Calculated properties

According to rev-vdW-DF2, PtCl adsorbed on Si-terminated PtSi(011) (axes b < a < c) has a Bader charge on the adsorbate (net) of -0.93 e, a ΔWF on adsorption, 1.58 nm² per adsorbate of 0.50 eV and a maximum harmonic vibrational wavenumber of the adsorbate of 356 1/cm. At the rev-vdW-DF2 level, RhCl2 on Si-precovered Rh(111) (15.9 Si/nm²) (cell cross-section 1.01 nm^2) (remark: a bond is so stretched that an adsorbate may be little more than its pieces) shows a Bader charge on the adsorbate (net) of -1.84 e, a Δφ on adsorption of 0.67 eV and a maximum harmonic vibrational wavenumber of the adsorbate of 355 1/cm. According to r²SCAN+rVV10, clean anatase TiO2(101) with adsorbed MoF6 (molecular adsorption, coverage 0.86 nm⁻²) (remark: at best metastable, as a reacted form is lower in r2SCAN+rVV10) has a Bader charge on the adsorbate (net, positive for electron loss) of -0.25 e and a change in vacuum level on adsorption of 0.71 eV. According to r²SCAN+rVV10, CO on β-Si3N4(0001) with surface coverages of 6.0 OH/nm² and 6.0 NH/nm² (molecular adsorption, coverage 0.67 nm⁻²) (remark: the surface is metastable, as it has a lower form) has a Bader charge on the adsorbate (net, positive for electron loss) of 0.01 e and a change in vacuum level on adsorption of -0.09 eV. According to r²SCAN+rVV10, benzotriazole adsorbed on bare Cu(111) (coverage 1.14 per nm², intact) has a Bader charge on the adsorbate (net, positive for electron loss) of -0.05 e and a ΔΦ of -1.66 eV. At the rev-vdW-DF2 level, adsorbed cyclo[C(CH(CH3)2)CH2CH2CH(CH3)CHCH] on the Ru(10-15) surface shows a Bader charge on the adsorbate (net) of -0.27 e, a ΔWF on adsorption, 1.69 nm² per adsorbate of -0.64 eV and a maximum harmonic vibrational wavenumber of the adsorbate of 3025 1/cm. According to r²SCAN+rVV10, O3 on the fluorinated (111) surface of bixbyite Y2O3 carrying 3.1 bridging F atoms per nm² (molecular adsorption, coverage 0.52 nm⁻²) (remark: the gap nearly closes, so it's sensitive to the cell and method) has a Bader charge on the adsorbate (net, positive for electron loss) of -0.44 e and a change in vacuum level on adsorption of 0.12 eV. At the rev-vdW-DF2 level, SiH2F adsorbed on Ir(111) shows a Bader charge on the adsorbate (net) of 0.42 e, a ΔWF on adsorption, 1.03 nm² per adsorbate of 0.17 eV and a maximum harmonic vibrational wavenumber of the adsorbate of 2117 1/cm. According to r²SCAN+rVV10, W(NtBu)2(NMe2)2 adsorbed on hydroxylated hexagonal La2O3(0001), with 10.0 OH per nm² (coverage 0.83 per nm², intact) (remark: one of several forms of this termination; the surface is metastable, as it has a lower form; a bond of the surface opens) has a Bader charge on the adsorbate (net, positive for electron loss) of -0.06 e and a change in vacuum level on adsorption of 0.04 eV. According to rev-vdW-DF2, the Si-terminated HfSi(210) slab with SiBr2I adsorbed (bulk axes b < c < a) has a Bader charge on the adsorbate (net) of -0.77 e, a ΔWF on adsorption, 1.07 nm² per adsorbate of 0.47 eV and a maximum harmonic vibrational wavenumber of the adsorbate of 388 1/cm. At the rev-vdW-DF2 level, TiF2 on N/Ti-terminated TiN(100) shows a Bader charge on the adsorbate (net) of -0.21 e, a ΔWF on adsorption, 1.07 nm² per adsorbate of 0.31 eV and a maximum harmonic vibrational wavenumber of the adsorbate of 584 1/cm. At the r²SCAN+rVV10 level, acetic acid adsorbed on bare monoclinic HfO2(001) (molecular adsorption, coverage 0.95 nm⁻²) (remark: the surface is metastable, as it has a lower form; at best metastable, as a reacted form is lower in r2SCAN+rVV10; a bond of the surface opens) shows a Bader charge on the adsorbate (net, positive for electron loss) of -0.11 e and a change in vacuum level on adsorption of -0.31 eV. According to rev-vdW-DF2, the cyclic adsorbate cyclo[CCCCHCHCH] on a Mo(321) slab has a Bader charge on the adsorbate (net) of -1.95 e, a ΔWF on adsorption, 1.11 nm² per adsorbate of -0.33 eV and a maximum harmonic vibrational wavenumber of the adsorbate of 3067 1/cm. According to rev-vdW-DF2, CH2CHCC adsorbed on Al/Rh-terminated RhAl(110) has a Bader charge on the adsorbate (net) of -1.05 e, a ΔWF on adsorption, 1.01 nm² per adsorbate of -0.41 eV and a maximum harmonic vibrational wavenumber of the adsorbate of 3144 1/cm. According to rev-vdW-DF2, Me-amd adsorbed on Al/Ni-terminated NiAl(110) (Me-amd: N,N'-dimethylacetamidinate) has a Bader charge on the adsorbate (net) of -0.90 e, a ΔWF on adsorption, 0.94 nm² per adsorbate of -1.31 eV and a maximum harmonic vibrational wavenumber of the adsorbate of 3085 1/cm. At the r²SCAN+rVV10 level, propane adsorbed on hydroxylated α-Al2O3(0001), with 15.3 bridging OH per nm² (molecular adsorption, coverage 0.73 nm⁻²) shows a Bader charge on the adsorbate (net, positive for electron loss) of 0.00 e and a change in vacuum level on adsorption of -0.01 eV. At the rev-vdW-DF2 level, CH3O on Ni/Si-terminated NiSi(111) shows a Bader charge on the adsorbate (net) of -0.81 e, a ΔWF on adsorption, 1.16 nm² per adsorbate of -0.25 eV and a maximum harmonic vibrational wavenumber of the adsorbate of 3019 1/cm. According to r²SCAN+rVV10, SiH3(NiPr2) adsorbed on dried amorphous SiO2, with strained, exposed Si and 1.4 free OH per nm² (coverage 0.69 per nm², intact) (remark: one small patch, and a learned potential made the glass; the surface is metastable, as it has a lower form; at best metastable, as a reacted form is lower in r2SCAN+rVV10) has a Bader charge on the adsorbate (net, positive for electron loss) of 0.08 e and a change in vacuum level on adsorption of -0.94 eV. At the rev-vdW-DF2 level, Ti(CH3CH(CH2)CH3)CpCl2 adsorbed on Al-terminated γ-TiAl(110) shows a Bader charge on the adsorbate (net) of -1.89 e, a ΔWF on adsorption, 1.83 nm² per adsorbate of -0.10 eV and a maximum harmonic vibrational wavenumber of the adsorbate of 3142 1/cm. At the r²SCAN+rVV10 level, In(NMe2)3 adsorbed on bare wurtzite ZnO(10-10) (molecular adsorption, coverage 0.54 nm⁻²) shows a Bader charge on the adsorbate (net, positive for electron loss) of 0.23 e and a change in vacuum level on adsorption of -0.93 eV. At the rev-vdW-DF2 level, CHOH adsorbed on Si-terminated tetragonal MoSi2(112) (remark: the surface itself rearranges) shows a Bader charge on the adsorbate (net) of -1.08 e, a ΔWF on adsorption, 1.24 nm² per adsorbate of 0.08 eV and a maximum harmonic vibrational wavenumber of the adsorbate of 3437 1/cm. At the rev-vdW-DF2 level, atomic Al adsorbed on Al-terminated θ-CuAl2(001) shows a Bader charge on the adsorbate (net) of 0.09 e, a ΔWF on adsorption, 1.46 nm² per adsorbate of 0.14 eV and a maximum harmonic vibrational wavenumber of the adsorbate of 203 1/cm. According to rev-vdW-DF2, W(CH3)Cl5 adsorbed on the W (110) facet (remark: some starts fell apart, so it may be short-lived) has a Bader charge on the adsorbate (net) of -1.40 e, a ΔWF on adsorption, 1.14 nm² per adsorbate of 0.28 eV and a maximum harmonic vibrational wavenumber of the adsorbate of 2907 1/cm. At the r²SCAN+rVV10 level, iPrOH adsorbed on amorphous InGaZnO4 with 6.9 OH per nm² (molecular adsorption, coverage 0.86 nm⁻²) (remark: one small patch, and a learned potential made the glass; the surface is metastable, as it has a lower form) shows a Bader charge on the adsorbate (net, positive for electron loss) of 0.02 e and a change in vacuum level on adsorption of -0.43 eV.